Calculated properties

Ta(CH3O)2(NH2) on N-terminated ε-TaN(10-11)
functional: rev-vdW-DF2
Ta-N bond length of the adsorbed species: 2.17 Å